diamond cubic Si (space group Fd-3m), O–S complex (O<sub>i</sub>–S<sub>Si</sub>), charge +1, spin 1/2, about C1 symmetry, nucleus: Si with 4 Si at 2.35 to 2.36 Å, 5.75 Å from the atom with the most spin
functional: r2SCAN on HSE06 geometries
remark: the isotropic part lacks core polarization
isotropic ²⁹Si hyperfine coupling a: -27.8 MHz
axial ²⁹Si hyperfine coupling b (A∥ = a + 2b): -1.90 MHz